At the r2SCAN level, PbYF7 in P21 shows a V/N of 15.5 Å³/atom.